DFT results

HSE12s+SOC run on ordered BaZn₀.₅Mg₀.₅ (Imm2, #44), in the unit cell of Ba₂ZnAl finished: computed electronic band gap = 0.00 eV
PET-OMAD-S (machine-learned potential) run on Sn6SSe3Te2 (P3m1) finished: K_0 = 49 GPa
GW (G0W0@PBEsol) run on cassiterite (tin(IV) oxide), in the unit cell of ZrO₂ finished: computed electronic band gap = 1.83 eV; vs experiment: SnO2 (P42/mnm): band gap 3.6 eV (n-type)
DFT-PBEsol run on ZnMn₂C (R3̄m, #166) finished: net spin moment = 0.93 μB/atom
DFT-PBEsol run on Ga₂Li₂O₃Te (C2, #5) finished: K_0 = 54 GPa
rev-vdW-DF2 run on Pt3TeSSe4 (P3m1) finished: formation energy from the elements = -0.37 eV atom⁻¹
DFT-PBEsol run on B8 beryllium selenide finished: a = 3.489 Å, lattice parameter c = 5.510 Å, theoretical density = 5.030 g/cm3, average nearest-neighbor distance ⟨d_NN⟩ = 2.440 Å; vs experiment: BeSe (sphalerite, F-43m): density 4.315 g/cm³
HSE06+D3(BJ) run on Sn2N2BrI (Pmm2) finished: computed electronic band gap = 1.87 eV
SevenNet-l3i5 (machine-learned potential) run on Cd3SnSi2O8 (C2/m) (remark: without LO-TO splitting) finished: highest phonon wavenumber at q = 0 (without LO–TO splitting) = 863 cm⁻¹
SevenNet-l3i5+D3(BJ) (machine-learned potential) run on Mg2GeTe4 (I-42m), on the lattice of Mg2SiTe4 finished: K_0 = 26 GPa
DFT-PBEsol run on RuMg₂Ca (Cmcm, #63) finished: computed electronic band gap = 0.00 eV
HSEsol run on GaZnAgSe₃ (Cm, #8), +0.5% [010] uniaxial strain finished: computed electronic band gap = 0.95 eV
MVS run on Zn2SeO (P-4m2) (remark: doubtful) finished: hole conductivity effective mass (directional harmonic mean) = 0.698 mₑ
DFT-r2SCAN run on AgOF (C2/m, #12) finished: density of electronic states g(E) within roughly 0.2 eV on either side of the Fermi level = 0.728 states/eV per atom
DFT-PBEsol run on GaPdCa (P2₁/c, #14), +3% biaxial strain in (100), no Poisson relaxation finished: density of electronic states g(E) within roughly 0.4 eV on either side of the Fermi level = 0.429 states/eV per atom, strain energy per atom = 13.76 meV/atom, mean in-plane stress (negative in compression) = 3.317 GPa
SevenNet-l3i5 (machine-learned potential) run on In₂TiZr₃C₂ (P3m1, #156) finished: G_VRH = 50.14 GPa, VRH-averaged elastic modulus E = 130.5 GPa, elastic stiffness constant C11 = 186.9 GPa, elastic stiffness constant C12 = 82.90 GPa, elastic stiffness constant C13 = 67.05 GPa, elastic stiffness constant C33 = 177.9 GPa